With r2SCAN+rVV10, we obtain for the reaction Ga-O-H* + Ti(OMe)4 → Ga-O-Ti(OMe)3* + MeOH (next cycle's ligand exchange; following O-H* + GaMe3 → O-GaMe2* + CH4 and then O-GaMe2* + H2O → O-GaMe(OH)* + CH4 and then O-GaMe(OH)* + H2O → O-Ga(OH)2* + CH4; the grafted Ga is bonded to one O and one OH of the surface) on α-cristobalite SiO$_{2}$(101) with a single-silanol density of 4.9 nm⁻² (cell area 1.63 nm²) (remark: the reference surface relaxed to a lower form; the starting fragment isn't quite the equation's) a computed band gap of the thin slab before the reaction step (surface states included) of 6.08 eV, a computed E$_{gap}$ (thin slab, incl. surface states, TS) of 4.36 eV and a computed thin-slab band gap with surface states for the product surface after any gaseous product has desorbed of 4.13 eV.